PBEsol predicts that Mn3Ga (Pm-3m) (remark: doubtful: the cell is unstable against strain in DFT) has an elastic tensor component C11 of 182.5 GPa, an elastic tensor component C12 of 209.4 GPa and an elastic tensor component C44 of 127.0 GPa.
HSE06 gives rock-salt neptunium monophosphide (remark: doubtful) an elastic tensor component C11 of 298.6 GPa, an elastic tensor component C12 of 197.5 GPa and an elastic tensor component C44 of -26.22 GPa.
GAM gives Na₂TiN₂ (No. 164) (in the unit cell of Cu₂TiN₂) (remark: doubtful: the result may have an error that comes from the set-up or the analysis) an elastic tensor component C11 of 322.7 GPa, an elastic tensor component C12 of 135.9 GPa, an elastic tensor component C13 of 112.2 GPa, an elastic tensor component C33 of 34.21 GPa and an elastic tensor component C44 of 37.33 GPa.
PET-OMAD-S (machine-learned potential) gives ZrScC4 (P6/mmm) (remark: doubtful: it relaxed to a cell whose proportions differ from the given one's by over 8%) an elastic tensor component C11 of -518.3 GPa, an elastic tensor component C12 of 1233 GPa, an elastic tensor component C13 of 130.8 GPa, an elastic tensor component C33 of 494.9 GPa and an elastic tensor component C44 of 155.9 GPa.
PET-OMat-S (machine-learned potential) predicts that zirconium monosulfide (ZrS) (No. 129) has an elastic tensor component C11 of 146.7 GPa, an elastic tensor component C12 of 118.7 GPa, an elastic tensor component C13 of 58.63 GPa, an elastic tensor component C33 of 135.6 GPa and an elastic tensor component C44 of -12.37 GPa.
MACE-MPA-0 (machine-learned potential) predicts that Ca₄AgO₅ (No. 87) has an elastic tensor component C11 of 131.6 GPa, an elastic tensor component C12 of 102.0 GPa, an elastic tensor component C13 of 70.29 GPa, an elastic tensor component C33 of 196.2 GPa and an elastic tensor component C44 of 61.13 GPa.
PET-OMAD-S (machine-learned potential) predicts that Au2In2Sn (P3m1) has an elastic tensor component C11 of 69.02 GPa, an elastic tensor component C12 of 73.58 GPa, an elastic tensor component C13 of 50.21 GPa, an elastic tensor component C33 of 61.93 GPa and an elastic tensor component C44 of 8.32 GPa.
HSE06 predicts that triiron silicide (Fe₃Si) (No. 225) (remark: doubtful: the run may have ended in a false, metastable or unconverged electronic or spin state) has an elastic tensor component C11 of -116.1 GPa, an elastic tensor component C12 of 346.2 GPa and an elastic tensor component C44 of -188.4 GPa. As measured, it has a C11 of 232 GPa (single crystal, 293 K, ultrasonic), a C12 of 156 GPa (single crystal, 293 K, ultrasonic) and a C44 of 135 GPa (single crystal, 293 K, ultrasonic).
r2SCAN gives zirconium dialuminide (ZrAl₂) (No. 180) (remark: doubtful: the cell is unstable against strain in DFT) an elastic tensor component C11 of 35.26 GPa, an elastic tensor component C12 of 145.9 GPa, an elastic tensor component C13 of 52.61 GPa, an elastic tensor component C33 of 220.2 GPa and an elastic tensor component C44 of -176.5 GPa.
PET-MAD-S 1.6 (machine-learned potential) gives potassium hexafluoroiodate (KIF₆) (No. 166) an elastic tensor component C11 of 33.58 GPa, an elastic tensor component C12 of 11.68 GPa, an elastic tensor component C13 of 6.64 GPa, an elastic tensor component C33 of 30.87 GPa and an elastic tensor component C44 of -10.82 GPa.
PET-OMat-S (machine-learned potential) predicts that InGe (No. 216) has an elastic tensor component C11 of 32.53 GPa, an elastic tensor component C12 of 42.88 GPa and an elastic tensor component C44 of -18.71 GPa.
MACE-MPA-0 (machine-learned potential) predicts that GdNiSn₄Ge₂ (No. 166) has an elastic tensor component C11 of 62.92 GPa, an elastic tensor component C12 of 68.60 GPa, an elastic tensor component C13 of 46.38 GPa, an elastic tensor component C33 of 63.63 GPa and an elastic tensor component C44 of 25.66 GPa.
MACE-MPA-0 (machine-learned potential) gives RhPtAl₂ (No. 225) (remark: doubtful: the cell is unstable against strain in DFT) an elastic tensor component C11 of 183.4 GPa, an elastic tensor component C12 of 195.2 GPa and an elastic tensor component C44 of 85.30 GPa.
MACE-MPA-0 (machine-learned potential) predicts that Al2GeO2 (I4/mmm) has an elastic tensor component C11 of 124.0 GPa, an elastic tensor component C12 of 139.2 GPa, an elastic tensor component C13 of -2.36 GPa, an elastic tensor component C33 of 92.69 GPa and an elastic tensor component C44 of -26.68 GPa.
PBEsol gives PtCo5 (P-62m) an elastic tensor component C11 of 401.4 GPa, an elastic tensor component C12 of 196.1 GPa, an elastic tensor component C13 of 146.8 GPa, an elastic tensor component C33 of 454.1 GPa, an elastic tensor component C44 of 108.6 GPa and a Hill-averaged Poisson ratio of 0.301.
MACE-MPA-0 (machine-learned potential) predicts that Ni₄Rh₅Zn (No. 123) has an elastic tensor component C11 of 173.3 GPa, an elastic tensor component C12 of 215.3 GPa, an elastic tensor component C13 of 186.9 GPa, an elastic tensor component C33 of 233.8 GPa and an elastic tensor component C44 of 119.1 GPa.